Si (Fd$\bar{3}$m), V interstitial at the 90° Shockley partial dislocation, Burgers vector 1/6⟨112⟩, line along ⟨110⟩, glide plane (111), core structure: glide set, with the single-period reconstruction, one defect per 15.4 Å of line | HSE06 on r²SCAN geometries (remark: the same calculation in r2SCAN missed its lab check; the clean core has a lower form, which was corrected for) | segregation energy to the dislocation for charge state +1, sign chosen so that positive means attraction 0.22 eV | segregation energy to the dislocation for charge state +2, sign chosen so that positive means attraction 0.22 eV | segregation energy to the dislocation for charge state 0, sign chosen so that positive means attraction 0.61 eV
SiC (P6$_3$mc), In substituting for Si at the 90° Si-core basal Shockley partial, 4H polytype, Burgers vector 1/3⟨1-100⟩, line along ⟨11-20⟩, glide plane (0001), core structure: glide set, with the double-period reconstruction, one defect per 12.3 Å of line | DFT (r2SCAN) (remark: this method missed its lab check in Si) | segregation energy to the dislocation for charge state -1, sign chosen so that positive means attraction 1.22 eV | segregation energy to the dislocation for charge state 0, sign chosen so that positive means attraction 1.64 eV
GaAs (F-43m), Fe on Ga's site at the As core of the perfect 60° dislocation, Burgers vector 1/2⟨110⟩, line along ⟨110⟩, glide plane (111), core structure: glide set, with a 5/7 ring and a single period, one defect per 16.0 Å of line | DFT (r2SCAN) (remark: this method missed its lab check in Si) | segregation energy to the dislocation for charge state 0, sign chosen so that positive means attraction 0.34 eV
AlN (P6$_3$mc), sulfur on the nitrogen sublattice at a threading mixed dislocation with b = 1/3⟨11-23⟩, b = 1/3⟨11-23⟩, line direction [0001], slip plane (1$\bar{1}$00), lowest-energy core found, one defect every 10.0 Å along the line | HSE06 on r²SCAN geometries (remark: the same calculation in r2SCAN missed its lab check in Si; the core shifts or is rebuilt, so it depends on the defects' spacing; may not be converged with the cell's size) | segregation energy to the dislocation with E$_F$ at VBM + 1.35 eV, sign chosen so that positive means attraction 2.18 eV | segregation energy to the dislocation with E$_F$ at VBM + 4.15 eV, sign chosen so that positive means attraction 4.60 eV
InP (F-43m), Fe on In's site at the In core of the 30° Shockley partial, Burgers vector 1/6⟨112⟩, line along ⟨110⟩, glide plane (111), core structure: glide set, with its core atoms paired along the line, one defect per 16.7 Å of line | DFT (r2SCAN) (remark: this method missed its lab check in Si; includes the potential of a charged line, which depends on the cell) | E$_b$ to the dislocation, attraction positive, E$_F$ − E$_{VBM}$ = 65% of E$_g$, q = +1 at the core and -1 in the bulk 0.58 eV | segregation energy to the dislocation for charge state -1, sign chosen so that positive means attraction -0.03 eV
GaP (F$\bar{4}$3m), indium on the gallium site at the undissociated screw dislocation, Burgers vector 1/2⟨110⟩, line along ⟨110⟩, core structure: glide set, reconstructed with a double period, one defect per 15.4 Å of line | HSE06 on r²SCAN geometries (remark: the same calculation in r2SCAN missed its lab check in Si) | segregation energy to the dislocation with E$_F$ at VBM + 0.4 eV, sign chosen so that positive means attraction 0.39 eV | segregation energy to the dislocation with E$_F$ at VBM + 1.74 eV, sign chosen so that positive means attraction 0.39 eV
C (Fd$\bar{3}$m), vacant C site at the Shockley partial with a 30° angle between line and Burgers vector, Burgers vector 1/6⟨112⟩, line along ⟨110⟩, glide plane (111), core structure: glide set, with its core atoms paired along the line, one defect per 10.1 Å of line | HSE06 on r²SCAN geometries (remark: the same calculation in r2SCAN missed its lab check in Si) | segregation energy to the dislocation for charge state -1, sign chosen so that positive means attraction 2.18 eV | segregation energy to the dislocation for charge state +1, sign chosen so that positive means attraction 2.40 eV | segregation energy to the dislocation for charge state 0, sign chosen so that positive means attraction 2.40 eV | segregation energy to the dislocation for charge state -2, sign chosen so that positive means attraction 2.90 eV
GaN (P6$_3$mc), calcium on the gallium site at the undissociated basal-plane screw dislocation, Burgers vector 1/3⟨11-20⟩, line along ⟨11-20⟩, core structure: shuffle set, in the middle of a six-membered ring, one defect per 12.7 Å of line | HSE06 on r²SCAN geometries (remark: the same calculation in r2SCAN missed its lab check in Si) | segregation energy to the dislocation with E$_F$ at VBM + 0.16 eV, sign chosen so that positive means attraction 1.99 eV | segregation energy to the dislocation with E$_F$ at VBM + 2.98 eV, sign chosen so that positive means attraction 1.76 eV
Ta (Im$\bar{3}$m), Ar_Ta at the 71° mixed 1/2⟨111⟩ dislocation, 1/2⟨111⟩(110) slip system, dislocation line along ⟨111⟩, one defect every 8.5 Å along the dislocation | RPBE on PBEsol geometries (remark: the same calculation in r2SCAN missed its lab check) | defect–dislocation binding energy, positive for attraction 0.93 eV